First-principles data

Formula, Space group, System, Theory, Remark, ²⁹Si principal hyperfine coupling constant (smallest in magnitude) [MHz], Intermediate-magnitude principal value of the ²⁹Si hyperfine tensor [MHz], ²⁹Si A-tensor eigenvalue of greatest magnitude [MHz]
alpha-quartz SiO2, P3221, "Se on O's site, charge -1, spin 1/2, about C1 symmetry, nucleus: Si with 3 O at 1.67 to 1.69 Å and 1 Se at 2.43 Å, with the most spin", HSE06 hybrid DFT, this charge is never the stable one; the isotropic part lacks core polarization, -1013, -1023, -1133
diamond cubic Si, Fd-3m, "Sn on Si's site next to interstitial F, charge 0, spin 1/2, about Cs symmetry, nucleus: Si with 4 Si at 2.33 to 2.36 Å, 5.42 Å from the atom with the most spin, mean of 2 alike", HSE06 hybrid DFT, this charge is never the stable one; probably depends on the cell's size; the isotropic part lacks core polarization, -36.7, -37.0, -42.1
4H-SiC, P63mc, "Cl on C's site, 4H polytype, charge +2, spin 1/2, on the hexagonal site of C, about Cs symmetry, nucleus: Si with 4 C at 1.88 to 1.90 Å and 1 Si at 2.62 Å, 2.62 Å from the atom with the most spin, mean of 2 alike", HSE06 hybrid DFT, the isotropic part lacks core polarization, -24.1, -24.3, -27.3
beta-Si3N4, P63/m, "Mg on Si's site next to O on N's site, charge +1, spin 1, on the N site with 3 Si at a mean 1.74 Å, about C1 symmetry, nucleus: Si with 4 N at 1.71 to 1.74 Å, 1.74 Å from the atom with the most spin", HSE06 hybrid DFT, the isotropic part lacks core polarization, 13.8, 14.3, 14.5